Task: estimate the r²SCAN result for an O atom (bonded to 1 In, 1 Ga and 2 Zn; 2.95 Å from the defect) at an O vacancy holding one H (charge +1; as H on metal; the missing O was bonded to 1 In, 1 Ga and 2 Zn; nearest metals Zn at 1.8 Å, In at 2.2 Å, Zn at 2.3 Å, Zn at 3.0 Å and Ga at 3.1 Å) in amorphous InGaZnO4 (cooled at 3 K/ps) (remark: such values missed their lab check; a learned potential made the glass).
Answer: quadrupole coupling C_Q of ¹⁷O -1.91 MHz and field-gradient asymmetry η 0.78